| Crystal | Symmetry | Case | Theory | Remark | ¹⁷O quadrupole coupling constant [MHz] | Voronoi atomic spin population ρ [electrons] |
|---|---|---|---|---|---|---|
| α-quartz SiO2 | P3221 | Zn on Si's site, charge -1, spin 1/2, about C2 symmetry, nucleus: O with 2 Si at 1.61 to 1.63 Å, 2.56 Å from the atom with the most spin, mean of 2 alike | r2SCAN on HSE06 geometries | - | -4.77 | 0.008 |
| monoclinic HfO₂ | - | yttrium-for-hafnium substitution, charge 0, spin 1/2, about C1 symmetry, nucleus: O with 3 Hf at 2.04 to 2.15 Å, 2.69 Å from the atom with the most spin | r2SCAN on HSE06 geometries | a lower, rearranged state exists | -0.46 | 0.034 |